formula  space group  case  method  substitution energy [eV]
ZrTa3Nb4  P4/mmm  Na substituting for Zr, 1 in 4  MACE-MPA-0 (machine-learned potential)  2.51